Task: estimate the hybrid DFT (HSE06) result for SrCa3Mg6Ga2 (space group R3m).
Answer: heat of formation -0.19 eV atom⁻¹

Task: estimate the DFT (r2SCAN) result for Zn3S2Se (space group #160).
Answer: theoretical Eg (direct) 2.174 eV

Task: estimate the DFT (r2SCAN) result for the barium chloride BaCl4 (space group #2) (remark: doubtful).
Answer: directionally averaged hole effective mass (harmonic mean) 2.603 m0

Q: What does r²SCAN+D4 give for the barium strontium oxide BaSr4O5 (space group #12) (remark: doubtful)?
A: The directionally averaged hole effective mass (harmonic mean) is 1.512 m0.

Task: estimate the DFT (r2SCAN) result for the Ti-Ir-Zn compound TiIr2Zn (space group #123).
Answer: density 14.68 g/cm^3, mean nearest-neighbor separation 2.642 Å, a-axis lattice constant 4.143 Å, c-axis length 3.280 Å and mean distance d_avg of the 12 nearest atoms from the Zn site 2.738 Å

Task: estimate the DFT (r2SCAN) result for rutile GeO2 (-0.8% uniaxial strain along [001]).
Answer: mean transverse strain ε_trans 0.269 %

Task: estimate the r²SCAN+D3(BJ) result for the gallium chloride GaCl3 (space group #2).
Answer: frequency of the lowest Γ-point optical mode (negative values denote imaginary frequencies) 34.11 1/cm

Q: What does sX-LDA give for Ba2GaO3Cl (space group #129)?
A: The theoretical Eg (direct) is 3.553 eV.

Task: estimate the mBJ result for the indium titanium oxide In2Ti2O7 (space group #12).
Answer: theoretical band gap 4.50 eV

Q: What does rVV10 give for BiSbTe3 (space group #31)?
A: The directionally averaged hole effective mass (harmonic mean) is 0.356 m0.
Experimentally, BiSbTe3 (R-3m) has a hole mass of 0.14 m_e (single crystal, cyclotron mass, field normal to sample surface, p-type metallic sample, Shubnikov-de Haas oscillations).

Q: What does DFT (PBEsol) give for CdAl3N (space group Pm-3m)?
A: The frequency of the lowest Γ-point optical mode (negative values denote imaginary frequencies) is 114.8 1/cm.

Q: What does DFT (r2SCAN) give for Ag3SO4F (space group #215) (-1% uniaxial strain along [110])?
A: The cell volume per atom is 13.8 Å³/atom.